Simulation summary

| Compound | Space group | Case | Functional | Remark | Result |
|---|---|---|---|---|---|
| theta-Al2O3 | C2/m | H-Ga pair (H(i)–Ga(Al)), charge 0, spin 1/2, on the Al site with 4 O at a mean 1.77 Å, about C1 symmetry, nucleus: O with 1 H at 1.49 Å and 3 Al at 1.79 to 1.93 Å, 1.49 Å from the atom with the most spin | DD-PBE0 on HSE06 geometries | this charge is never the stable one | isotropic part of the ¹⁷O hyperfine tensor -151 MHz; anisotropic ¹⁷O hyperfine coupling constant b (A∥ = a + 2b) -32.3 MHz; e²qQ/h for ¹⁷O 0.58 MHz; ∫(ρ↑ − ρ↓) dV over the atom's Voronoi cell 0.195 electrons |
| Al-doped ZnTe (F-43m, 6.25% of Zn sites substituted, 1.1×10²¹ cm⁻³) | - | periodic array of neutral dopants, at the undoped r2SCAN+rVV10 lattice, no spin-orbit coupling | HSE06 on r2SCAN geometries | not checked against measurements | Ω_cell × rms electron–dopant matrix element M_kk′ for k and k′ 1.03 Å⁻¹ apart at 0.39 eV from the band edge 49 eV Å³ |
| bimolecular gas-phase abstraction step GeH3 + NiCl2 → GeH3Cl + NiCl | - | - | transition-state theory with Eckart tunneling on PBE0-D3(BJ)//ωB97X-D3(BJ) | not checked against measurements; in ωB97M-V at 300 °C it's limited by collisions, so only an upper bound; overstated, as the saddle lies below the reactants | log10 k at 100 °C (high-pressure limit, k in cm³ molecule⁻¹ s⁻¹) -9.5; log10 k at 200 °C (high-pressure limit, k in cm³ molecule⁻¹ s⁻¹) -9.4; log10 k at 300 °C (high-pressure limit, k in cm³ molecule⁻¹ s⁻¹) -9.4; log10 k at 400 °C (high-pressure limit, k in cm³ molecule⁻¹ s⁻¹) -9.4 |
| gaseous La(NHMe)3 | - | name: tris(methylamido)lanthanum | binary-encounter-Bethe (BEB) theory on Hartree-Fock orbitals with an ωB97M-V threshold | not checked against measurements | total EI cross section (50 eV) 20.5 Å²; total EI cross section (70 eV) 21.7 Å²; total EI cross section (100 eV) 21.1 Å²; total EI cross section (200 eV) 16.7 Å²; total EI cross section (500 eV) 9.78 Å²; total EI cross section (1000 eV) 5.92 Å² |
| ordered Ga0.25Al0.75P | P-43m | interstitial Cu atom (Cu(i)), an ordered alloy | r2SCAN with HSE06 band edges | a lower state may be missing | maximum stable charge state 1 e; lowest thermodynamically stable charge state 0.00 e |
| gas-phase protolysis Mo((CH3)3CN)2(N(CH3)2)2 + N2H4 → Mo((CH3)3CN)2(N(CH3)2)(NH2NH) + HN(CH3)2 | - | - | ωB97X-D3(BJ) | - | reaction entropy change ΔS at 298 K and a pressure of 1 bar 3.5 J/(mol K); ΔZPE_rxn 1.6 kJ mol⁻¹ |
| HfO2 | Pca21 | Si on Hf's site next to interstitial O, charge -2, at a 3-fold site of O, C1 symmetry, local vibrational mode: the 2nd highest of 3 found about its light atoms, mostly of atoms other than the defect's Si and O | r2SCAN meta-GGA | its lab check passed, but had no case like this; may lie within the host's longitudinal optical band | harmonic frequency ω 833 cm^-1; wavenumber ν̃ in the harmonic approximation (Si-30 replacing Si-28 on the defect's Si site) 832 cm^-1; harmonic frequency ω with the defect oxygen atom labeled as ¹⁸O instead of ¹⁶O 830 cm^-1 |
| adsorbate-free RuO2(110) | - | ordered monolayer of the sulfonic acid C12H26O3S (R-SO3H → RSO3* + H*, R = dodecyl, H* on a surface anion), 2.55 molecules per nm², 1 per cell | optB88-vdW on rev-vdW-DF2 geometries | not checked against measurements; r2SCAN+rVV10's magnetism here may be an artefact; noisy by about 0.05 eV | bare-substrate work function 5.75 eV |
| CH3CH2O adsorbed on Ru(0001) with a precoverage of 2.9 PF3 nm⁻² | - | 1.02 nm² cell | rev-vdW-DF2 | this method missed its lab check on clean surfaces | formation energy taking CH4(g), H2O(g) and H2(g) as reference states 0.64 eV; ΔΔE_ads vs. clean surface (positive = weaker binding) -0.06 eV |
| hydroxylated (101) face of α-cristobalite SiO2 with 4.9 OH nm⁻² present as single silanols | - | band of the torsion of OH bonded to Si (one mode per cell) at the reacting site before the step O-Mo(NMe2)3* → O-MoH(NMe2)2* + MeN=CH2 (earlier: Mo(NMe2)4 binds at O-H and loses NMe2 as HNMe2), 1.6 nm² cell | rev-vdW-DF2 | not checked against measurements | integrated IR absorption intensity per cell, polarised along the surface normal 5.7 km/mol |
| β-Si3N4(10-10) surface, modified from bare by replacing 2 N with 3 O (3.0 nm⁻²) | - | recoil ejection of SiO3 from the surface, kick along the outward normal to the group SiO3 as a whole with ligands that it shared with its neighbours, which has 1 Si-N and 3 O-Si bonds to the surface and whose Si lies 1.04 Å below the highest atom, 1.32 nm² cell at 0 K | r2SCAN+rVV10 on r2SCAN geometries | not checked against measurements | rigid separation energy of neutral SiO3 from the surface (no atoms relaxed) 18.49 eV |
| amorphous In-Ga-Zn oxide (In:Ga:Zn = 3:2:1) | - | O atom (bonded to 1 In and 2 Ga; 2.90 Å from the defect) at an O vacancy (charge +2; the missing O was bonded to 1 In and 2 Ga; nearest metals Ga at 1.7 Å, In at 2.3 Å, Ga at 2.9 Å, Ga at 3.0 Å and In at 3.5 Å) | r2SCAN meta-GGA | not checked against measurements; a learned potential made the glass; without the cell's charged background, about 0.2 eV higher per unit of positive charge; with the core hole its sign may differ | ΔE_B(O 1s, initial state) with respect to the pristine-film O average 0.05 eV; change in the atom's initial-state O 1s binding energy on introducing the defect -0.21 eV |
| 4H-SiC | - | P-As pair (P(Si)–As(Si)), 4H polytype, charge 0, Cs symmetry, local vibrational mode: the highest of 2, mainly a stretch of C-P | HSE06 at r2SCAN's lattice | the structure may be metastable in r2SCAN | harmonic frequency ω 1098 cm^-1 |
| Mg_B–V_N complex in free-standing monolayer h-BN | - | - | HSE06 hybrid DFT | such sites, shapes and spins missed their lab check | net spin magnetic moment (q = +1) 1 μB; shortest Mg–N interatomic distance at charge +1 1.94 Å; Mg Bader charge, charge state +1 1.67 e; net spin magnetic moment (q = 0) 0.0 μB; shortest Mg–N interatomic distance at charge 0 1.89 Å; Mg Bader charge, charge state 0 1.66 e |
| WSe2 | P63/mmc | 2H polytype, in tension along [10-10], other stresses relaxed | r2SCAN+rVV10 | - | lateral strain in the [-12-10] direction at 15% elongation -2.5 %; lateral strain in the [-12-10] direction at 17.5% elongation -2.9 %; lateral strain in the [-12-10] direction at 20% elongation -3.3 %; lateral strain in the [-12-10] direction at 22.5% elongation -3.6 %; lateral strain in the [-12-10] direction at 25% elongation -4.1 %; lateral strain in the [-12-10] direction at 27.5% elongation -4.3 % |
| GaF3(01-12) with an extra GaF3 formula unit | - | reaction Ga* + 3 F* + C2H6(g) → GaF2(C2H5)(g) + HF(g) at the added Ga atom (originally bonded to 6 F), 2.01 nm² cell | HSE06-D3(BJ)//r2SCAN+rVV10 | r2SCAN+rVV10 missed its lab check on which materials etch | ΔE_rxn per atom removed (overall reaction) 2.99 eV |
| N3≡Ga• + OH near the polar-face SiO2/GaN interface | - | 0.6 Å into the GaN from interface 1, the Ga face, (0001), of GaN against SiO2 | HISS | one site in one model; a metastable level in HSE06; a lower structure may be missing; the passivant also bonds to other atoms; its depth differs with its charge; the same calculation in HSE06 missed its lab check | E_t − E_v (+2/+1), GaN 0.22 eV |
| 2×1-reconstructed Si(100) surface with each dimer atom capped by a single hydrogen atom | - | reaction Si-H* + SiH2(NHtBu)2 → Si-NHtBu* + SiH3(NHtBu) (ligand's swap with surface hydrogen), 1.18 nm² cell | HSE06-D3(BJ)//r2SCAN+rVV10 | not checked against measurements | activation energy from the adsorbed state 1.39 eV; transition-state energy relative to the separated reactants 0.68 eV; ΔE‡_rev (adsorbed products → TS) 1.19 eV; overall kinetic barrier (largest E_later − E_earlier over all pairs of states, counting desorption) 1.39 eV |
| initially bare Rh(100), after adsorbing 7.0 F per nm² | - | 1.15 nm² cell | rev-vdW-DF2//r2SCAN+rVV10 | r2SCAN+rVV10 missed its lab check on level shifts | Φ 6.58 eV; ΔWF vs. unmodified surface 1.20 eV |
| the reaction Cu(dmap)* → Cu* + dmap* on Al/Cu-terminated θ-CuAl2(101) | - | dmap: 1-dimethylamino-2-propoxide | optB88-vdW//rev-vdW-DF2 | the same calculation in rev-vdW-DF2 missed its lab check | intrinsic activation energy of the surface step, from the adsorbed reactant 0.35 eV |
| non-crystalline In–Ga–Zn oxide with [In]:[Ga]:[Zn] = 1:2:1 | - | O atom (bonded to 2 In and 1 Ga at 1.85 to 2.11 Å), defect-free, quenched sample 6 | HSE06 on r2SCAN geometries | such values missed their lab check; a learned potential made the glass | ¹⁷O QCC (C_Q) 3.79 MHz |
| bilayer of SnSSe (S-Sn-Se from the bottom) on SnSSe (Se-Sn-S from the bottom) in AcB CbA stacking | - | sites lettered from the bottom, anions in capitals | optB86b-vdW | not checked against measurements | VBM energy with the top-side vacuum level set to zero -6.130 eV; E_CBM w.r.t. the vacuum above the top surface -5.464 eV |
| zincblende Si0.5Ge0.5 | - | interstitial Mn atom (Mn(i)), an ordered alloy, charge +1, spin 2, about C3v symmetry, nucleus: Ge with 4 Si at 2.40 to 2.46 Å and 1 Mn at 2.81 Å, 2.81 Å from the atom with the most spin, mean of 3 alike | r2SCAN on HSE06 geometries | - | ∫(ρ↑ − ρ↓) dV over the atom's Voronoi cell 0.029 electrons |
| zinc-blende GaP | F-43m | N on P's site next to O on P's site, charge 0, spin 1/2, about Cs symmetry, nucleus: Ga with 1 N at 2.05 Å and 2 P at 2.43 Å, with the most spin | HSE06 hybrid DFT | - | ∫(ρ↑ − ρ↓) dV over the atom's Voronoi cell 0.421 electrons; site-projected net spin of s character (PAW sphere) 0.147 electrons; p-projected spin magnetization within the atom's PAW sphere 0.180 electrons; integrated d spin density inside the atomic PAW sphere 0.005 electrons |
| gas-phase protolysis Pt(CH3)3Cp + HCOOH → Pt(HCOO)(CH3)3 + CpH | - | - | transition-state theory with Eckart tunneling on ωB97M-V//ωB97X-D3(BJ) | this method missed its lab check on rates; part of the path wasn't followed, so the barrier may be higher | log10 k at 100 °C (high-pressure limit, k in cm³ molecule⁻¹ s⁻¹) -25.8; log10 k at 200 °C (high-pressure limit, k in cm³ molecule⁻¹ s⁻¹) -23.7; log10 k at 300 °C (high-pressure limit, k in cm³ molecule⁻¹ s⁻¹) -22.2; log10 k at 400 °C (high-pressure limit, k in cm³ molecule⁻¹ s⁻¹) -21.1 |
| adsorbate-free rutile-type GeO2(110) | - | ordered monolayer of the amine C18H39N (R-NH2 → RNH2*, R = octadecyl), 4.2 molecules per nm², 3 per cell | BEEF-vdW on rev-vdW-DF2 geometries | this kind of calculation missed its lab check; sensitive to the slab's thickness; such changes were mostly too negative; not every molecule is bonded to the surface | work function shift ΔΦ on coating (vacuum-level step, excluding band bending) -2.97 eV |
| interstitial C near the SiO2/4H-SiC interfaces on both polar faces (model 3) | - | 5.0 Å into the amorphous SiO2 from interface 2, the C face, (000-1), of 4H-SiC against SiO2, bonded to 1 O + 1 Si at charge +2, bonded to 1 O + 2 Si at charge -2, Fermi level at the VBM of 4H-SiC, against graphite | HISS | one site in one model; includes a wider rearrangement of the stack; not checked against measurements | formation energy, charge state +1 4.08 eV; formation energy, charge state 0 4.38 eV; formation energy, charge state -1 8.30 eV |
| Ge on Mo's site in amorphous Mo2C | - | mean over sites | r2SCAN meta-GGA | a learned potential made the glass | q_Bader(Ge) -0.42 e; QTAIM atomic volume of Ge 15.6 Å^3; Ge magmom 0 μB; distance from Ge to its nearest neighbor 2.54 Å |
| gaseous Ru(allyl)Cl(CO) | - | name: (allyl)(carbonyl)chlororuthenium | G0W0@ωB97X-D3(BJ)//ωB97X-D3(BJ) | not checked against measurements | vertical ionization energy from occupied level 7 (counted from the HOMO, degenerate levels as one) 11.8 eV; vertical ionization energy from occupied level 8 (counted from the HOMO, degenerate levels as one) 12.7 eV; vertical ionization energy from occupied level 9 (counted from the HOMO, degenerate levels as one) 14.3 eV; vertical ionization energy from occupied level 10 (counted from the HOMO, degenerate levels as one) 14.7 eV; vertical ionization energy from occupied level 11 (counted from the HOMO, degenerate levels as one) 15.6 eV; vertical ionization energy from occupied level 12 (counted from the HOMO, degenerate levels as one) 15.7 eV |
| gaseous SbBr3 | - | name: antimony tribromide | G0W0@ωB97X-D3(BJ)//ωB97X-D3(BJ) | - | vertical ionization energy from occupied level 1 (counted from the HOMO, degenerate levels as one) 10.0 eV |
| 4H-SiC (P63mc) doped with titanium to 1.3×10²¹ cm⁻³ (2.78% of the silicon sites) | - | periodic array of neutral dopants, site beside 4 C (quasi-cubic), at the undoped r2SCAN lattice, site symmetry 3m, no spin-orbit coupling | HSE06 on r2SCAN geometries | not checked against measurements; another form is close in energy, and other methods may prefer it | doping-induced valence band edge shift (aligned at the host cores) -0.082 eV; VBM spectral weight 95 %; Ti contribution to the valence band maximum 1.2 %; energy shift of the bottom of the conduction band on doping, with the cores of the host atoms lined up -0.072 eV; Bloch spectral weight of the CB edge 89 %; Ti character of the CBM 23 % |
| gaseous BH2(iPr) | - | name: isopropylborane | binary-encounter-Bethe (BEB) theory on G0W0 levels//ωB97X-D3(BJ) | not checked against measurements | peak position of the electron-impact ionization cross section 71 eV |